DFT results

When Hf2PtSe3S3 (P3m1) (temperature: 300) is calculated with Boltzmann equation in PET-MAD, on a structure that the potential relaxed and DFT didn't, the MLIP-BTE ⟨κ_lat⟩ at 300 K is 12.52 W m-1 K-1, the maximum directional lattice thermal conductivity κ_lat at T = 300 K (BTE with MLIP force constants) is 18.61 W m-1 K-1, the κ_L along the lowest-κ direction at 300 K (MLIP, BTE) is 0.33 W m-1 K-1, the ratio of largest to smallest principal lattice thermal conductivity at 300 K from the phonon Boltzmann equation with a machine-learnt potential is 56.09, the average isotopically pure lattice thermal conductivity at 300 K (BTE, machine-learning potential) is 12.85 W m-1 K-1 and the average phonon linewidth-to-frequency ratio at 300 K from the Boltzmann transport equation with a machine-learned interatomic potential is 1.7 %.
When LuSeF (P4/nmm) (temperature: 300) is calculated with Boltzmann equation in PET-MAD, on a structure that the potential relaxed and DFT didn't, the MLIP-BTE ⟨κ_lat⟩ at 300 K is 2.52 W m-1 K-1, the maximum directional lattice thermal conductivity κ_lat at T = 300 K (BTE with MLIP force constants) is 3.26 W m-1 K-1, the κ_L along the lowest-κ direction at 300 K (MLIP, BTE) is 1.04 W m-1 K-1, the ratio of largest to smallest principal lattice thermal conductivity at 300 K from the phonon Boltzmann equation with a machine-learnt potential is 3.12, the average isotopically pure lattice thermal conductivity at 300 K (BTE, machine-learning potential) is 2.54 W m-1 K-1 and the average phonon linewidth-to-frequency ratio at 300 K from the Boltzmann transport equation with a machine-learned interatomic potential is 3.6 %.